DFT results

| Crystal | Space group | System | Functional | Remark | Result |
|---|---|---|---|---|---|
| MgSiO3 | - | film, in (001) orientation,, ~7 Å thick | WC | - | VBM depth below vacuum 6.69 eV |
| 3R-WSe2 | R3m | - | PET-OMat-S+D3(BJ) (machine-learned potential) | - | maximum zone-centre vibrational frequency of the computational cell 300.2 cm⁻¹ |
| TiVSiGe | Pm | Ga substituting for Ge, under -0.8% of biaxial strain in the (010) plane (on the ordered crystal's own axes), 1 in 6 | DFT (PBE) | - | average DOS within approximately ±0.4 eV of the Fermi level 0.682 states/eV per atom |
| W | - | (110) film, about 9 Å thick | DFT (PBEsol) | - | workfunction 4.89 eV |
| beta-Ge3N4 | - | Va_Ge[0] defect, in the germanium-rich limit, using a cell of 28 atoms | DFT (PBEsol) | doubtful: it includes the strain energy of another functional's geometry | formation energy E_f 9.42 eV |
| InGaSe2 | P3m1 | - | PBE0@PBE | - | computed bandgap 1.67 eV |
| SnPtS2Se2 | P2/m | sheet, 2 layers | PBE+D3(BJ) | doubtful | hole effective mass mh* harmonically averaged over directions 0.661 m0 |
| tetragonal Hf2Ge | I4/mcm, no. 140 | Va_Hf[0] defect, 24-atom supercell | DFT (PBEsol) | - | average DOS within approximately ±0.4 eV of the Fermi level 0.678 states/eV per atom |
| orthorhombic Ta3Ge4Si2 | C222, no. 21 | (0 0 1) surface plane, d_slab = 6.7 Å | DFT (PBEsol) | - | workfunction 4.29 eV |
| rhombohedral MgNiO2 | R-3m, no. 166 | (10-10) surface plane, d_slab = 3.5 Å | DFT (PBE) | - | ⟨dNN⟩ 1.991 Å; film thickness t from the outermost nuclear positions 2.166 Å; separation of the closest pair of atoms 1.964 Å |
| AgBiCl4 | - | ultrathin sheet | HSE06@PBE | - | computed bandgap 3.13 eV |
| tetragonal PtNi3 | P4/mmm, no. 123 | - | DFT (PBEsol) | - | average volume per atom 11.7 Å3/atom |